Simulation summary

DFT-PBE predicts that the (010) surface of SnGeTe2 (space group Cm) (6.4 Å film) (remark: doubtful: it includes the strain energy of another functional's geometry) has a surface formation energy of 0.3 J/m². DFT-PBEsol predicts that the (010) surface of Ag2S (space group Cmcm) (3.5 Å film) has a surface formation energy of 0.2 J/m². RPBE predicts that the (100) surface of ordered Sn₀.₅Si₀.₅ (space group I4̄m2, tetragonal) (10.7 Å thick) (remark: doubtful: it includes the strain energy of another functional's geometry) has a surface formation energy of 0.5 J/m². DFT-PBEsol predicts that the (10-10) surface of CdAl (space group R-3m) (5.1 Å film) has a surface formation energy of 0.6 J/m². DFT-PBE predicts that the (110) surface of Li2ClBr (space group P4/mmm) (10.7 Å film) has a surface formation energy of 0.1 J/m². MACE-MPA-0 (machine-learned potential) predicts that the (110) surface of CoNi₄Al₅ (space group P4/m, tetragonal) (18.3 Å thick) has a surface formation energy of 2.2 J/m². EAM (force field) predicts that the (110) surface of NiCu₂Al (space group F4̄3m, cubic) (10.1 Å thick) has a surface formation energy of 1.4 J/m². DFT-r2SCAN predicts that the (010) surface of TiSi (space group Cmmm) (8.3 Å film) has a surface formation energy of 1.2 J/m².